Simulation summary

r2SCAN gives ordered AuAl0.5In0.5O2 (R-3m, #166) a ρ_calc of 9.680 g/cm^3, an avg. NN distance r_NN of 2.051 Å, an a-axis length of 3.094 Å, a c-axis length of 37.23 Å and a mean distance between the indium site and the 6 closest atoms of 2.129 Å. HLE17 predicts that Hg2 Mg1 Te6 Zn3 (Pmm2, #25) (at 2 GPa) has a directionally averaged hole effective mass (harmonic mean) of 0.298 m0. r2SCAN predicts that LiZrCoSi (P42/mmc) has an atomic volume of 13.5 Å^3/atom. PET-MAD-S 1.6 (machine-learned potential) predicts that Ag2ZnGa2S5 (Cm) has a formation energy from the elements of -0.70 eV/atom. r2SCAN predicts that Au1 Cu1 Ru4 Sc6 (I4/mmm, #139) (+1.5% shear strain between [100] and [001]) has an avg. NN distance r_NN of 2.744 Å, a minimum first-shell coordination distance d_min of Cu of 2.864 Å and a longest Cu–X distance (X = first-shell neighbor) of 3.253 Å. HSE06 predicts that ordered MgSe0.125Te0.875 (Pmm2, #25) (+1.5% uniaxial strain along [010]) has an a-axis length of 4.530 Å, a b of 9.197 Å, a c-axis length of 12.63 Å, a ρ_calc of 3.680 g/cm^3, an avg. NN distance r_NN of 2.749 Å and a minimum first-shell coordination distance d_min of Se of 2.621 Å. r²SCAN+rVV10 gives Fe2 Mn7 O6 (C2/m, #12) (on the lattice of Mn7Ga2O6) a DOS within ~0.4 eV of E_F of 0.352 states/eV per atom, an electron spin polarization in an energy window around E_F of -33.39 % and a largest single-site spin moment (m_max) of 3.747 μ_B. PBEsol gives Fe1 La1 O3 (Imma, #74) a magnetic moment of 0.00 μB per atom. Experimentally, Fe1 La1 O3 (orthorhombic perovskite, Pnma) has a saturation moment per atom of 0.0088 μB (single crystal, in a saturating field, weak ferromagnetic moment of canted antiferromagnet, bulk).